DFT results

gallium nitride (GaN), complex formed by Mn replacing Ga and a Ga vacancy (Mn_Ga–V_Ga), charge -3, spin 2, about Cs symmetry, nucleus: Ga with 4 N at 1.85 to 1.99 Å, 3.11 Å from the atom with the most spin, mean of 2 alike by HSE06 hybrid DFT (remark: may be spin-contaminated; the isotropic part lacks core polarization) -> isotropic hf interaction constant a of ⁶⁹Ga 11.1 MHz, anisotropic part (A∥ − a_iso)/2 of the ⁶⁹Ga hyperfine interaction 0.79 MHz
β-gallium(III) oxide (C2/m, no. 12), complex formed by Ca replacing Ga and an O vacancy (Ca_Ga–V_O), charge +3, spin 1, on the Ga site with 4 O at a mean 1.84 Å and the O site with 3 Ga at a mean 1.91 Å, about C1 symmetry, nucleus: Ga with 6 O at 1.92 to 2.07 Å, 2.07 Å from the atom with the most spin, mean of 2 alike by HSE06 hybrid DFT (remark: the isotropic part lacks core polarization) -> isotropic hf interaction constant a of ⁶⁹Ga -23.3 MHz, anisotropic part (A∥ − a_iso)/2 of the ⁶⁹Ga hyperfine interaction -0.22 MHz
gallium arsenide (GaAs), Au replacing Ga (Au_Ga), charge +1, spin 3/2, about C3v symmetry, nucleus: Ga with 4 As at 2.45 to 2.46 Å, 4.03 Å from the atom with the most spin, mean of 6 alike by HSE06 hybrid DFT (remark: the ground state is unsure; the isotropic part lacks core polarization) -> isotropic hf interaction constant a of ⁶⁹Ga -12.5 MHz, anisotropic part (A∥ − a_iso)/2 of the ⁶⁹Ga hyperfine interaction 1.94 MHz